Simulation summary

CH2CCH2 adsorbed on Al/Cu-terminated η2-CuAl(001) (axes b < c < a)
functional: optB88-vdW//rev-vdW-DF2
remark: the same calculation in rev-vdW-DF2 missed its lab check on binding energies
Gibbs adsorption energy within the harmonic approximation at 200 °C and 10 Pa: -1.13 eV
Gibbs adsorption energy within the harmonic approximation at 300 °C and 10 Pa: -0.85 eV
Gibbs adsorption energy within the harmonic approximation at 400 °C and 10 Pa: -0.58 eV